Calculations on hexagonal Pb₅HgTe₆ [P-6m2] with PBEsol (remark: doubtful: it includes the strain energy of another functional's geometry) yield a formation energy of -0.2 eV/atom.
With PBE+U, we obtain for orthorhombic Eu₂Pd₃P₅ [Ibam] a formation energy of -0.7 eV/atom.
With PET-OMat-S (machine-learned potential), we obtain for trigonal Al₃B₅N₈ [P3m1] (remark: doubtful: it includes the strain energy of another functional's geometry) a formation energy of -0.6 eV/atom.
Calculations on rhombohedral LiMn₅O₈ [R3m] with PBE+U yield a formation energy of -2.0 eV/atom.
With MS2, we obtain for tetragonal Mn₂Al₂PbGe [P4mm] (remark: doubtful: it includes the strain energy of another functional's geometry) a formation energy of 0.0 eV/atom.
With RPBE, we obtain for Pb3Zn3SSe5 [P3m1] a formation energy of -0.6 eV/atom.
Calculations on monoclinic Pd₃RuGe₂Si₂ [Pm] with MACE-MPA-0 (machine-learned potential) yield a formation energy of -0.5 eV/atom.
With rSCAN, we obtain for half-Heusler HfPtGe a formation energy of -1.1 eV/atom.